Task: estimate the LAK on r²SCAN geometries result for an O atom (bonded to 1 In and 3 Zn; 3.64 Å from the defect) at an O vacancy (charge +2; the missing O was bonded to 2 Ga and 1 Zn; nearest metals Zn at 1.7 Å, Ga at 2.6 Å, Ga at 2.8 Å, Ga at 3.6 Å and Ga at 3.7 Å) in low-density a-InGaZnO₄ model with ρ = 5.24 g·cm⁻³ (remark: such values missed their lab check; a learned potential made the glass; includes a lasting rearrangement of the glass).
Answer: C_Q (e²qQ/h) of ¹⁷O 1.57 MHz